amorphous Ge38Sb29Se33 by r²SCAN with HSE06's shift (remark: a learned potential made the glass) => n at 1550 nm 4.677
amorphous Ga11Sb55Se18Te16 by r²SCAN with HSE06's shift (remark: a learned potential made the glass; this method failed a lab check: Tauc gap, between like materials) => calculated Tauc gap 0.387 eV
amorphous As6Ge40Te54 by r²SCAN with HSE06's shift (remark: a learned potential made the glass; this method failed a lab check: Tauc gap, between like materials) => calculated Tauc gap 0.411 eV
amorphous 45La$_{2}$O$_{3}$–45HfO$_{2}$–10.1Y$_{2}$O$_{3}$ (mol%) by r2SCAN (remark: a learned potential made the glass) => total dielectric constant (electronic + ionic) 22.9
amorphous Si0.42Al0.31B0.16Mg0.11O1.655 by r²SCAN with HSE06's shift (remark: a learned potential made the glass) => calculated Tauc gap 6.58 eV, n at 633 nm 1.559
amorphous Zn0.35In0.33Ga0.32O1.325 by r2SCAN (remark: a learned potential made the glass) => total dielectric constant (electronic + ionic) 13.5
amorphous In0.69Hf0.21W0.1O1.755 by r²SCAN with HSE06's shift (remark: a learned potential made the glass) => calculated Tauc gap 3.39 eV, n at 633 nm 2.091
amorphous Y0.49Ti0.26Hf0.16Zr0.09O1.755 by r²SCAN+rVV10 (remark: a learned potential made the glass) => mass density 5.785 g/cm^3, elastic modulus (E) 133 GPa, mean cation coordination number 6.43, average distance between bonded atoms 2.178 Å, formation energy relative to the pure elements -3.71 eV per atom
amorphous Co0.9B0.1 by r2SCAN (remark: a learned potential made the glass) => mass density 8.666 g/cm^3, average number of nearest neighbors per atom 12.4, average distance between bonded atoms 2.453 Å, formation energy relative to the pure elements 0.0811 eV per atom
amorphous Si0.53Mg0.47O1.53 by r²SCAN+rVV10 (remark: a learned potential made the glass) => mass density 2.709 g/cm^3, elastic modulus (E) 93.6 GPa, mean cation coordination number 4.39, average distance between bonded atoms 1.833 Å, formation energy relative to the pure elements -2.98 eV per atom
amorphous Hf0.77Al0.23OxNy (N/(N+O) = 0.17) by r²SCAN+rVV10 (remark: a learned potential made the glass) => mass density 8.601 g/cm^3, elastic modulus (E) 159 GPa, mean cation coordination number 5.91, average distance between bonded atoms 2.073 Å, formation energy relative to the pure elements -3.24 eV per atom
amorphous Al74Hf14Sr12 oxide by r²SCAN with HSE06's shift (remark: a learned potential made the glass) => calculated Tauc gap 5.73 eV, n at 633 nm 1.726
amorphous Ge13S20Sb8Se59 by r2SCAN (remark: a learned potential made the glass) => total dielectric constant (electronic + ionic) 8.22
amorphous Si0.7Al0.3OxNy (N/(N+O) = 0.19) by r²SCAN+rVV10 (remark: a learned potential made the glass) => mass density 2.638 g/cm^3, elastic modulus (E) 120 GPa, mean cation coordination number 4.05, average distance between bonded atoms 1.700 Å, formation energy relative to the pure elements -2.60 eV per atom
amorphous As22Ge12Te66 by r²SCAN+D3 (remark: a learned potential made the glass) => calculated electronic band gap ignoring tail states 0.98 eV
amorphous Si50Al30Ca10Mg10 oxynitride with 30% N by r²SCAN+rVV10 (remark: a learned potential made the glass) => mass density 2.830 g/cm^3, elastic modulus (E) 128 GPa, mean cation coordination number 4.31, average distance between bonded atoms 1.861 Å, formation energy relative to the pure elements -2.48 eV per atom
amorphous Sn0.69In0.23Zn0.08O1.805 by r²SCAN with HSE06's shift (remark: a learned potential made the glass) => n at 633 nm 2.096
amorphous Hf0.42La0.3Al0.28OxNy (N/(N+O) = 0.14) by r²SCAN with HSE06's shift (remark: a learned potential made the glass) => calculated Tauc gap 4.40 eV, n at 633 nm 2.056
amorphous Ge17S53Se30 by r²SCAN+rVV10 (remark: a learned potential made the glass) => mass density 3.033 g/cm^3, elastic modulus (E) 11.0 GPa, average number of nearest neighbors per atom 2.34, average distance between bonded atoms 2.239 Å, formation energy relative to the pure elements -0.0820 eV per atom
amorphous In43Zn39Sn18 oxide by r²SCAN+rVV10 (remark: a learned potential made the glass) => mass density 6.415 g/cm^3, elastic modulus (E) 108 GPa, mean cation coordination number 5.14, average distance between bonded atoms 2.088 Å, formation energy relative to the pure elements -1.70 eV per atom
amorphous Al44Hf24Si21Y11 oxynitride with 14% N by r²SCAN+rVV10 (remark: a learned potential made the glass) => mass density 5.074 g/cm^3, elastic modulus (E) 141 GPa, mean cation coordination number 5.04, average distance between bonded atoms 1.962 Å, formation energy relative to the pure elements -3.06 eV per atom
amorphous Zn0.66Si0.26W0.08O1.42 by r²SCAN+rVV10 (remark: a learned potential made the glass) => mass density 4.700 g/cm^3, elastic modulus (E) 73.3 GPa, mean cation coordination number 4.26, average distance between bonded atoms 1.885 Å, formation energy relative to the pure elements -2.11 eV per atom
amorphous Sn0.73Ge0.16Ga0.11O1.945 by r²SCAN with HSE06's shift (remark: a learned potential made the glass) => n at 633 nm 2.035
amorphous Sn0.75Ga0.2Zn0.05O1.85 by r²SCAN+rVV10 (remark: a learned potential made the glass) => mass density 6.385 g/cm^3, elastic modulus (E) 131 GPa, mean cation coordination number 5.61, average distance between bonded atoms 2.038 Å, formation energy relative to the pure elements -1.78 eV per atom
amorphous Ge38Se62 by r²SCAN+rVV10 (remark: a learned potential made the glass) => mass density 4.409 g/cm^3, elastic modulus (E) 21.8 GPa, average number of nearest neighbors per atom 2.71, average distance between bonded atoms 2.398 Å, formation energy relative to the pure elements -0.187 eV per atom
amorphous As22Se78 by r²SCAN with HSE06's shift (remark: a learned potential made the glass; this method failed a lab check: Tauc gap, between like materials) => calculated Tauc gap 1.56 eV
amorphous Zn0.42Ga0.3Sn0.14W0.14O1.57 by r²SCAN+rVV10 (remark: a learned potential made the glass) => mass density 5.966 g/cm^3, elastic modulus (E) 91.2 GPa, mean cation coordination number 4.76, average distance between bonded atoms 1.951 Å, formation energy relative to the pure elements -1.87 eV per atom
amorphous Ta0.48Hf0.29Mg0.23O2.01 by r²SCAN+rVV10 (remark: a learned potential made the glass) => mass density 7.716 g/cm^3, elastic modulus (E) 117 GPa, mean cation coordination number 5.79, average distance between bonded atoms 2.030 Å, formation energy relative to the pure elements -3.23 eV per atom
amorphous Ge39Ta26Te35 oxide by r2SCAN (remark: a learned potential made the glass) => total dielectric constant (electronic + ionic) 14.0
amorphous In69Ga21Al10 oxide by r²SCAN+rVV10 (remark: a learned potential made the glass) => mass density 6.194 g/cm^3, elastic modulus (E) 103 GPa, mean cation coordination number 5.19, average distance between bonded atoms 2.072 Å, formation energy relative to the pure elements -1.96 eV per atom
amorphous Zn0.46In0.33Si0.21O1.375 by r2SCAN (remark: a learned potential made the glass) => total dielectric constant (electronic + ionic) 13.0
amorphous Si82Al18 oxide by r2SCAN (remark: a learned potential made the glass) => total dielectric constant (electronic + ionic) 4.14